Calculated properties

r²SCAN run on La0.5Ni0.44P0.06 metallic glass (remark: a learned potential made the glass) finished: volumetric mass density = 6.88 g/cm3
r2SCAN+rVV10 run on a-SiAlOxNy (Si:Al = 86:14, O:N = 19:81) (remark: a learned potential made the glass) finished: mass per unit volume = 2.994 g/cm3, modulus of elasticity = 215.435 GPa, average number of nearest neighbors per cation = 4.047, average bond length d_avg = 1.744 angstrom, energy of formation = -1.416 eV/atom
r2SCAN+rVV10 run on a-Ge0.15Sb0.25Te0.31Se0.29 (remark: a learned potential made the glass) finished: mass per unit volume = 5.321 g/cm3, modulus of elasticity = 20.161 GPa, mean number of nearest neighbours = 2.650, average bond length d_avg = 2.676 angstrom, energy of formation = -0.084 eV/atom
r2SCAN+rVV10 run on a-Zn0.47Sn0.37W0.16O1.69 (remark: a learned potential made the glass) finished: mass per unit volume = 6.381 g/cm3, modulus of elasticity = 98.950 GPa, average number of nearest neighbors per cation = 5.066, average bond length d_avg = 2.000 angstrom, energy of formation = -1.810 eV/atom
r2SCAN+rVV10 run on a-Sn0.38Zn0.34Ga0.28O1.52 (remark: a learned potential made the glass) finished: mass per unit volume = 6.048 g/cm3, modulus of elasticity = 114.846 GPa, average number of nearest neighbors per cation = 5.089, average bond length d_avg = 2.006 angstrom, energy of formation = -1.775 eV/atom
a learned potential run on a-SiAlLaTaOxNy (Si:Al:La:Ta = 36:31:25:8, O:N = 82:18) finished: density (d) = 4.318 g/cm3, number density = 73.168 atoms/nm³, coordination number averaged over all cations = 4.979
r2SCAN+rVV10 run on a-Si0.79Ti0.21O2 (remark: a learned potential made the glass) finished: mass per unit volume = 2.419 g/cm3, modulus of elasticity = 60.822 GPa, average number of nearest neighbors per cation = 4.080, average bond length d_avg = 1.667 angstrom, energy of formation = -3.013 eV/atom
r2SCAN+rVV10 run on a-Hf0.53Al0.19Nb0.17Zr0.11O1.99 (remark: a learned potential made the glass) finished: mass per unit volume = 7.198 g/cm3, modulus of elasticity = 133.873 GPa, average number of nearest neighbors per cation = 6.095, average bond length d_avg = 2.049 angstrom, energy of formation = -3.465 eV/atom